Formula, Case, Theory, Remark, ¹⁷O QCC (C_Q) [MHz], Quadrupolar asymmetry parameter η_Q
amorphous InGaZnO4 of low density (5.53 g/cm³), "O atom (bonded to 3 In and 1 Ga; 3.59 Å from the defect) at an O vacancy holding two H (charge +2; as one H on metal and a hydroxyl; the missing O was bonded to 3 In and 1 Ga; nearest metals Ga at 1.9 Å, In at 2.3 Å, In at 2.4 Å, In at 2.6 Å and In at 3.5 Å)", r2SCAN, such values missed their lab check; a learned potential made the glass; includes a lasting rearrangement of the glass, -2.33, 0.13